Computed values

With DFT (PBEsol), we obtain for tetragonal Cu2NiTa (P4/mmm, #123) an ab-plane ρ × λ of 7.819 10⁻¹⁶ Ω m² and a bulk resistivity × MFP, c direction of 15.89 10⁻¹⁶ Ω m².
Calculations on orthorhombic PdRb2O2 (Cmc2_1, #36) (on the lattice of K2PdO2) with DFT (PBEsol) (remark: without LO-TO splitting) yield a maximum zone-center phonon frequency (no LO-TO splitting) of 557 1/cm.
Calculations on monoclinic Sn2CdTe2Se (C2, #5) (on the lattice of PbSn2Te2Se) with hybrid DFT (HSE06) (remark: doubtful) yield a calculated electronic band gap of 0.3 eV.
Calculations on Sc4Pd3AuAg4 (Imm2) with DFT (PBEsol) yield a cell volume per atom of 17 Å3/atom.
Calculations on SrPdAs (P63/mmc) with HSE12s yield an electronic density of states near the Fermi level (within about 0.2 eV) of 0.424 states/eV per atom.
With r2SCAN50, we obtain for orthorhombic Ga6AsSb5 (Pmm2, #25) a calculated electronic band gap of 2.8 eV.
Calculations on monoclinic Mg2BrI3 (Pm, #6) (+3% uniaxial strain along [010]) with rVV10 yield a calculated smallest direct gap of 3.051 eV.
Calculations on hexagonal InCu6Li (P-6m2, #187) with hybrid DFT (HSE06) yield a cell volume per atom of 13 Å3/atom.